ordered Mg₀.₂Cd₀.₂Zn₀.₆Te (Imm2), (100)-oriented surface, 4.4-Å-thick slab by MS0 => computed band gap Eg 2.32 eV
Sc₃ZnAl₃Ge₂ (P-62m), (10-10)-oriented surface, 11.7-Å-thick slab by r²SCAN => computed band gap Eg 0.00 eV
Sr2Pt2Pd2P3 (I-4m2), (100) surface, 6.3 Å film by HSE => computed band gap Eg 0.00 eV
ordered Hf₂.₅Ti₀.₅Ni₂Zn (I4/mmm) by GGA-PBEsol => computed band gap Eg 0.00 eV
MgSc₃In₂ (P-3m1), (10-10)-oriented surface, 8.6-Å-thick slab by r²SCAN+D3(BJ) => computed band gap Eg 0.00 eV
La₂AgSi, (010)-oriented film, ≈9-Å-thick layer with the outermost Ag substituted by Li, indices in the ordered crystal's lattice basis by HISS+SOC => computed band gap Eg 0.00 eV
ZnSnSbBi (R3m), (11-20)-oriented surface, 6.8-Å-thick slab by HSE => computed band gap Eg 0.00 eV
SrGeF₆ (strontium hexafluorogermanate) (R-3m), (11-20)-oriented surface, 10.7-Å-thick slab by HSEsol => computed band gap Eg 8.16 eV